[DFT-r2SCAN] Pd2Al3 in P-3m1, (10-10) surface, D513 structure, 18.2 Å slab, cut between atomic planes 1.22 Å apart, with Al outermost on one side and Pd and Al on the other, reconstructed in a cell of 5.16 × 8.43 Å, on the side cut with Pd and Al outermost, for the Pd atom 1.08 Å below the outermost atom: Bader effective charge Q = -2.39 e, minimum Pd-Al distance = 2.511 Å